Computed values

Sc2Ru3Ga (Cmmm), (131) surface; r²SCAN; WF: 4.26 eV
HfZrFe2Ru2Si2 (P-4m2), (112) surface, no spin; r²SCAN; WF: 4.09 eV
calcium scandium oxide (CaSc$_4$O$_6$) (Cmcm, no. 63), (130) facet; r²SCAN; WF: 2.53 eV
Ta$_2$HfScBa$_4$O$_{12}$ (0001) (R$\bar{3}$m, no. 166); r²SCAN; WF: 3.06 eV
neodymium protactinium oxide (NdPa$_4$O$_{10}$) (R$\bar{3}$m, no. 166), (01$\bar{1}$5) facet; r²SCAN; WF: 2.88 eV
Ta4Co3Au2 (I4/mmm), (107) surface; r²SCAN; WF: 4.67 eV
Ta$_3$Pd$_6$Hg$_2$ intermetallic (Immm, no. 71), (001) facet; r2SCAN+rVV10; WF: 3.93 eV
C15 Be$_2$Cu (210); r²SCAN; WF: 4.61 eV